Ti<sub>2</sub>SrEuO<sub>6</sub> (space group I-42m, No. 121)
functional: DFT-PBEsol
magnetic moment per atom: 0.68 μ_B/atom

urea phase IV (CH<sub>4</sub>N<sub>2</sub>O), at 1 GPa
functional: rVV10
mean atomic volume: 7.8 A^3/atom

SnK<sub>2</sub>Cl<sub>4</sub>I<sub>2</sub> (space group I4/mmm, No. 139)
functional: DFT-PBEsol
effective mass of electrons: 0.34 m0

Pb<sub>3</sub>Ni<sub>2</sub>IrLa<sub>3</sub> (space group P-62m, No. 189), -2.25% biaxial strain in the (0001) plane
functional: DFT-HSE06
DOS within ~0.2 eV of E<sub>F</sub>: 0.303 states/eV per atom

ZnMgSc<sub>6</sub>O<sub>2</sub> (space group Fm-3m, No. 225), +1.6% biaxial strain in the (110) plane
functional: HSEsol
mean atomic volume: 17.2 A^3/atom

Cd<sub>2</sub>Cu<sub>2</sub>SSe<sub>3</sub> (space group Cmmm, No. 65)
functional: r2SCAN-L
DOS within ~0.2 eV of E<sub>F</sub>: 0.503 states/eV per atom

MoO3 (space group Cmcm), +1.6% biaxial strain in the (100) plane
functional: r2SCAN+rVV10
unit-cell parameter a: 3.740 angstrom
unit-cell edge length b: 14.18 angstrom
c: 3.792 angstrom
density: 4.752 g/cm^3
mean nearest-neighbor separation: 1.797 angstrom
shortest O nearest-neighbour distance: 1.668 angstrom
experiment: unstrained MoO3 (molybdite, Pnma): density = 4.709 g/cm³ (X-ray density)

IrLaSbO<sub>6</sub> (space group P312, No. 149), -4.5% biaxial strain in the (0001) plane
functional: DFT-r2SCAN
unit-cell parameter a: 5.065 angstrom
c: 5.467 angstrom
density: 7.503 g/cm^3
mean nearest-neighbor separation: 2.030 angstrom
shortest Sb nearest-neighbour distance: 1.979 angstrom
longest Sb–X distance (X = first-shell neighbor): 1.979 angstrom